When the reaction N-H* + SiH3Me → N-SiH2Me* + H2 (first ligand exchange) on β-Si3N4(0001) with 6.0 NH2 and 6.0 NH per nm² (1.50 nm² cell) is calculated with rev-vdW-DF2//r²SCAN+rVV10 (remark: not checked against measurements), the adsorption energy E<sub>ads</sub> of the reactant (negative = exothermic) is -0.29 eV, the energy of the separated products relative to the separated reactants is -0.67 eV, the energy of reaction with all products still adsorbed, relative to the isolated reactants is -0.70 eV and the ΔE for desorption of the volatile product is 0.03 eV. We ran rev-vdW-DF2//r²SCAN+rVV10 on the etch step (*Ge)2GeBr2 + HBr(g) → (*Ge)GeBr3 + *GeH (HBr breaking the Ge-Ge back bond; once the site has reacted with 1 HBr) on hydrogen-terminated germanium (111) with one Ge-H bond per top-layer atom (lateral cell size: 1.25 nm²) (remark: not checked against measurements) and found that its adsorption energy E<sub>ads</sub> before reaction (negative = exothermic) is -0.28 eV and its reaction energy from separated reactants to product is -0.16 eV. When the reaction O-Ni(C5H5)* + N2H4 → O-Ni(NHNH2)* + CpH (co-reactant's ligand exchange; following O-H* + NiCp2 → O-Ni(C5H5)* + CpH; the grafted Ni is bonded to one O of the surface) on α-cristobalite SiO2(101) with 4.9 single silanols per nm² (1.63 nm² cell) is calculated with rev-vdW-DF2//r²SCAN+rVV10 (remark: not checked against measurements), the E<sub>ads</sub> before reaction (negative = bound) is -1.05 eV, the overall reaction energy, from separated reactants to separated products is 0.61 eV, the E(adsorbed products) − E(separated reactants), before desorption is 0.51 eV and the energy cost of desorbing the gaseous product from the surface is 0.09 eV. When the etch step (*Si)(*SiH)2SiH + I(g) → (*Si)(*SiH)2Si• + HI(g) (I• taking H) on Si(110), with one H on each top Si atom (1.25 nm² cell) is calculated with RPBE//r²SCAN+rVV10 (remark: not checked against measurements; without the halogen atom's spin-orbit coupling), the adsorption energy E<sub>ads</sub> before reaction (negative = exothermic) is -0.22 eV and the energy of the separated products relative to the separated reactants is 0.01 eV.